Computed values

Within DFT (PBEsol), Mg3CuS4 (magnesium copper sulfide) [P-6m2] is found to have a volume of 20 Å³ per atom.

Pt2GeSi [Pmn21] was studied in PET-OMat-S (machine-learned potential), where its ΔE_f equals -0.6 eV/atom.

Within GW (G0W0@PBE), CrO3 (chromium oxide) [Ama2] (uniaxial strain ∥ [100]: +3%) is found to have a computed minimum direct band gap of 3.922 eV. Experiment gives unstrained CrO3 (Ama2) a band gap of 2.0 eV.

In3P2As [P3m1] (-0.5% biaxial strain parallel to (0001)) was studied in DFT (r2SCAN), where its volume equals 26 Å³ per atom.